{"compound": "thermal ALD Ru on Ru(101̄1), pulse sequence Ru(Cp)2 → H₂O", "system": "doses: 10 Pa for 2 s then 100 Pa for 10 s, with 5 s purges", "method": "a mean-field microkinetic model on r2SCAN+rVV10//rev-vdW-DF2 (worse than guessing on published processes)", "remark": "this model missed its lab check; the model has no sink for the precursor's carbon, so any that stays limits growth; no sign that the precursor is stable", "atomic layer deposition window, upper temperature (scanned 50–400 °C) [°C]": 400}
{"compound": "Ni grown on Ni(111) by thermal ALD with NiCp2 as the precursor and O₂ then NH₃ as sequential co-reactants", "system": "doses: 10 Pa for 2 s then 100 Pa for 10 s then 100 Pa for 10 s, with 5 s purges", "method": "a mean-field microkinetic model on r2SCAN+rVV10//rev-vdW-DF2 (worse than guessing on published processes)", "remark": "this model missed its lab check; the model has no sink for the precursor's carbon, so any that stays limits growth; no sign that the precursor is stable; saturation is unsure, as dense layers rebuild the surface", "atomic layer deposition window, upper temperature (scanned 50–400 °C) [°C]": 400}
{"compound": "thermal ALD of Cu on Cu(111) from [Cu(Me-amd)]2, then H2", "system": "doses: 10 Pa for 2 s then 100 Pa for 10 s, with 5 s purges, Me-amd: N,N'-dimethylacetamidinate", "method": "a mean-field microkinetic model on r2SCAN+rVV10//rev-vdW-DF2 (worse than guessing on published processes)", "remark": "this model missed its lab check; the precursor already loosens a ligand as it lands; the model has no sink for the precursor's carbon, so any that stays limits growth; no sign that the precursor is stable", "atomic layer deposition window, upper temperature (scanned 50–400 °C) [°C]": 75}
{"compound": "thermal ALD of Ir on Ir(100) from Ir(acac)(CO)2, then O2, then H2", "system": "doses: 10 Pa for 2 s then 100 Pa for 10 s then 100 Pa for 10 s, with 5 s purges, acac: acetylacetonate", "method": "a mean-field microkinetic model on optB88-vdW//rev-vdW-DF2 (worse than guessing on published processes)", "remark": "this model missed its lab check; the model has no sink for the precursor's carbon, so any that stays limits growth; no sign that the precursor is stable; near this end, the outcome rests on a by-product's vapour pressure, which is very unsure", "atomic layer deposition window, upper temperature (scanned 50–400 °C) [°C]": 400}
{"compound": "thermal ALD of Rh on Rh(211) from Rh(EtCp)(cod), then O3, then H2", "system": "doses: 10 Pa for 2 s then 100 Pa for 10 s then 100 Pa for 10 s, with 5 s purges, cod: 1,5-cyclooctadiene", "method": "a mean-field microkinetic model on r2SCAN+rVV10//rev-vdW-DF2 (worse than guessing on published processes)", "remark": "this model missed its lab check; every site acts as a step edge in the model; the precursor already loosens a ligand as it lands; the model has no sink for the precursor's carbon, so any that stays limits growth; no sign that the precursor is stable; saturation is unsure, as dense layers rebuild the surface; the slab's lower magnetic state isn't used", "atomic layer deposition window, upper temperature (scanned 50–400 °C) [°C]": 400}
{"compound": "thermal ALD of Mo on Mo(111) from Mo(C6H6)2, then O3", "system": "doses: 10 Pa for 2 s then 100 Pa for 10 s, with 5 s purges", "method": "a mean-field microkinetic model on rev-vdW-DF2 (worse than guessing on published processes)", "remark": "this model missed its lab check; the growth of metal is probably false, as such processes give oxides; the model has no sink for the precursor's carbon, so any that stays limits growth; no sign that the precursor is stable; saturation is unsure, as dense layers rebuild the surface; rests on which adsorbates are assumed to crowd each other; the precursor may go on decomposing, so the real window may end far lower; the film may be impure; by-products leave only because the model's crowding weakens their binding", "atomic layer deposition window, upper temperature (scanned 50–400 °C) [°C]": 400}